Calculated properties

- CuGeAsTe in R3m, interstitial Cu: r2SCAN+rVV10 (remark: with one Ge atom pushed out of its site) relaxation volume Ω_rel of an interstitial copper atom 6.0 Å3